Task: estimate the HSE12 result for Ni$_{2}$ZrSi$_{2}$ (#139) (+1% equibiaxial strain in (100)).
Answer: calculated energy gap 0.0 eV

Task: estimate the HSE03 result for Cu$_{2}$SrSe$_{4}$ (#88).
Answer: calculated energy gap 0.0 eV

Task: estimate the GW (G0W0 from HSE06) result for Al$_{3}$PO$_{7}$ (#160).
Answer: calculated energy gap 8.9 eV

Task: estimate the HISS result for PtNiF$_{6}$ (#148).
Answer: calculated energy gap 5.3 eV

Task: estimate the PBEsol+DMFT result for Ni$_{5}$Fe$_{2}$Mn (#65).
Answer: calculated energy gap 0.0 eV

Q: What does HSE06 hybrid DFT give for Fe$_{2}$YC$_{2}$ (#139)?
A: The calculated energy gap is 0.0 eV.

Q: What does LAK give for Na$_{3}$AsS$_{4}$ (#121)?
A: The calculated energy gap is 2.9 eV.

Task: estimate the optB88-vdW result for Pb$_{3}$Ag$_{2}$ (#194).
Answer: calculated energy gap 0.0 eV

Q: What does r2SCANh give for ZrClI$_{3}$ (#186)?
A: The calculated energy gap is 3.7 eV.

Task: estimate the HSEsol result for Co$_{6}$RhAg$_{3}$ (#156) (in the Ir$_{3}$RhCo$_{6}$ lattice).
Answer: calculated energy gap 0.0 eV

Q: What does DFT (PBEsol) give for Fe$_{2}$S$_{3}$ (#163)?
A: The calculated energy gap is 0.0 eV.

As measured, unstrained TiSrO3 (cubic perovskite, Pm-3m) has a band gap of 3.2 eV.
Task: estimate the DD-r2SCANH result for cubic TiSrO$_{3}$ (+2.4% equibiaxial strain in (111)).
Answer: calculated energy gap 3.5 eV

Task: estimate the vdW-DF3-opt2 result for Sr2Y2CuAgO8 (Amm2).
Answer: calculated energy gap 0.0 eV

Task: estimate the PBEsol+DMFT result for SnCoIrMn (#216) (-2% strain applied along the [110] axis).
Answer: calculated energy gap 0.0 eV

Task: estimate the r2SCAN meta-GGA result for AlNaSiO$_{4}$ (#5).
Answer: calculated energy gap 4.9 eV

Task: estimate the rMS-RPBEl result for CrPd2 (P21/m) (+2.4% biaxial strain in the (001) plane).
Answer: calculated energy gap 0.0 eV

Task: estimate the vdW-DF-C09 result for Ti5Ta (Amm2).
Answer: calculated energy gap 0.0 eV

Task: estimate the r2SCAN meta-GGA result for Bi$_{2}$ZnMgBa (#36).
Answer: calculated energy gap 0.0 eV

Q: What does r2SCAN+rVV10 give for AlBN$_{2}$ (#11)?
A: The calculated energy gap is 0.0 eV.

Task: estimate the HSE06 hybrid DFT result for scheelite-type TcKO$_{4}$ (-0.8% equibiaxial strain in (001)).
Answer: calculated energy gap 4.8 eV

Q: What does LAK give for Al$_{9}$Cu$_{4}$Ni$_{2}$ (#164)?
A: The calculated energy gap is 0.0 eV.

Task: estimate the HSE06 hybrid DFT result for SrCa3Cu4 (P3m1) (+1% uniaxial strain along [1-100]).
Answer: calculated energy gap 0.0 eV

Q: What does HSE06 hybrid DFT give for NbSn3S5Se3 (Cm)?
A: The calculated energy gap is 0.0 eV.

Q: What does HSE06 hybrid DFT give for CrNb$_{11}$ (#65)?
A: The calculated energy gap is 0.0 eV.